Calculated properties

Calculations on H$_{i}$-Zn$_{Al}$ in α-alumina (charge +1, spin 1/2, about C1 symmetry, nucleus: Al with 6 O at 1.84 to 1.95 Å, 1.93 Å from the atom with the most spin) with DD-PBE0 on HSE06 geometries (remark: the isotropic part lacks core polarization) yield an isotropic ²⁷Al hyperfine coupling a of -15.7 MHz and an axial ²⁷Al hyperfine coupling b (A∥ = a + 2b) of 1.02 MHz. Calculations on Be$_{C}$-Al$_{C}$ in cubic diamond (carbon) (charge 0, spin 1/2, about Cs symmetry, nucleus: Al with 6 C at 1.87 to 2.22 Å and 1 Be at 1.94 Å, part of the defect, 1.97 Å from the atom with the most spin) with r²SCAN on HSE06 geometries (remark: the isotropic part lacks core polarization) yield an isotropic ²⁷Al hyperfine coupling a of -44.0 MHz and an axial ²⁷Al hyperfine coupling b (A∥ = a + 2b) of 10.5 MHz.